With DFT-LDA, we obtain for tetragonal ZnTaTi₂ in P4/mmm a density of electronic states g(E) within roughly 0.2 eV on either side of the Fermi level of 1.310 states/eV per atom and a Fermi velocity averaged over the Fermi surface of 2.920 10⁵ m/s.
With GGA-PBEsol, we obtain for trigonal Al₂InN₃ in P-3m1 (pressurized to 3 GPa) a min. optical phonon freq. at Γ (imag. as negative) of 158.9 cm-1, an average lattice thermal conductivity at 300 K of 16.70 W/(m·K), a phonon thermal conductivity κ_ph in the plane normal to c at 300 K of 17.89 W/(m·K), a lattice thermal conductivity in the c direction at 300 K of 14.31 W/(m·K) and a κ_l,avg (300 K, no isotope scattering) of 16.72 W/(m·K).
With DFT-LDA, we obtain for tetragonal Co₂TaMg in P4/mmm (under biaxial strain of +1.6% in the (001) plane, other dimensions fixed) a net magnetization of 0.09 μ_B/atom.
With HSE, we obtain for orthorhombic Ag₂AsS₃ in Imm2 ((100) biaxial strain, ε = -1.5%) (remark: doubtful: it relaxed to a cell whose proportions differ from the given one's by over 8%) a density of electronic states g(E) within roughly 0.2 eV on either side of the Fermi level of 0.081 states/eV per atom, a strain energy per atom of 2.820 meV per atom and a mean biaxial stress (tension positive) of -1.264 GPa.
With r²SCAN, we obtain for tetragonal InAuSc₂ in P4/mmm a ρλ figure of merit for c-axis transport of 11.05 10⁻¹⁶ Ω m².
Calculations on hexagonal VHfS₂Te₂ in P-6m2 (constrained to the HfMoS₂Te₂ lattice) with rVV10 (remark: without LO-TO splitting) yield an ω_max(Γ) of 358 cm-1.
Calculations on orthorhombic Sc₃La₂P₄As in Imm2 ((010) biaxial strain, ε = +1.6%) with r²SCAN yield a V/N of 23.5 Å³/atom.
With GGA-PBEsol, we obtain for chalcopyrite CuAlSe2 in I-42d (+0.75% uniaxial strain along [110]) a min. optical phonon freq. at Γ (imag. as negative) of 61.05 cm-1.
Calculations on cubic RuNbP in F-43m with PET-MAD-S 1.6 (machine-learned potential) yield an enthalpy of formation of -0.65 eV atom⁻¹.
Calculations on monoclinic Sb₂O₂S in C2/c with r²SCAN yield a CBM effective mass of 0.44 m0.
Calculations on tetragonal Cu₂CaGeSi in I4mm with GGA-PBEsol yield an electrical resistivity at 300 K of 9.0 μΩ-cm.
Calculations on tetragonal yttrium oxytelluride in I4/mmm (under biaxial strain of +1.6% in the (110) plane, other dimensions fixed) with HSE yield a computed bandgap of 1.64 eV.
With mBEEF, we obtain for Cd2Fe3Si in R-3m a V/N of 14.5 Å³/atom.
Calculations on In4SiGe3O14 in R-3m with HLE16 yield a computed bandgap of 2.18 eV.
With HSE, we obtain for trigonal Mg₂SrH₆ in P-31m ((11-20) biaxial strain, ε = -1.5%) a V/N of 12.8 Å³/atom.
With SevenNet-l3i5 (machine-learned potential), we obtain for trigonal Rb₆OTe₂ in P-3m1 (remark: without LO-TO splitting) an ω_max(Γ) of 228 cm-1.